Computed values

According to r2SCAN, Ag3In(PO4)2 [C2/m, monoclinic] has a volume of 12.6 Å³ per atom.
At the r2SCAN+U+rVV10 level, BaFe2O3(OH)2·9H2O [P-1] shows a volume of 8.6 Å³ per atom.
According to r2SCAN+rVV10, Li3Mg6Sb3N2 [P-3m1, trigonal] has a volume of 18.0 Å³ per atom.
At the r2SCAN+rVV10 level, GeV2Se5 [P-1, triclinic] shows a volume of 21.9 Å³ per atom.
At the r2SCAN level, Sc2Ga3N5 [P3m1, trigonal] shows a volume of 11.4 Å³ per atom.
At the r2SCAN level, AuGaZrO4 [C2/c, monoclinic] shows a volume of 13.6 Å³ per atom.
According to r2SCAN, K4AgTeS2 [C2, monoclinic] has a volume of 35.8 Å³ per atom.
At the r2SCAN+rVV10 level, Ga3Se4 [P2/m, monoclinic] shows a volume of 25.4 Å³ per atom.
According to HSE06+D3, Tl6Se2S [P31m, trigonal] has a volume of 29.3 Å³ per atom.
At the r2SCAN+rVV10 level, MgPdInSb3 [Imm2, orthorhombic] shows a volume of 28.5 Å³ per atom.
According to PBEsol, NaCaAgHgAs2 [P21/m, monoclinic] has a volume of 21.6 Å³ per atom.
According to r2SCAN+rVV10, Mo5Si6O27 [P-1, triclinic] has a volume of 14.8 Å³ per atom.